Computed values

Crystal  Case  Functional  Remark  E_seg (best site, relative to the matching site in bulk CoSi2, negative if bound) [eV]
Cl substituting for Si at the Σ3 (112)[1-10] symmetric tilt grain boundary in fluorite CoSi2  0.96 solute atoms per nm²  DFT (PBEsol)  not checked against measurements  -1.05